Ni2Sn5 intermetallic [No. 15]
functional: DFT (r2SCAN)
imaginary part of the interband dielectric function at 3 eV: 21
imaginary part of the interband dielectric function at 5 eV: 5.5